First-principles data

crystal, space group, case, method, density of states within about 0.2 eV of the Fermi energy [states/eV per atom]
Cu3AlTe4, "I-42m, no. 121", +2% uniaxial strain along [001], r2SCAN, 0.594
SrCu4Ge3, "P4/mmm, no. 123", on the lattice of SrAg4Ge3, PBEsol, 0.462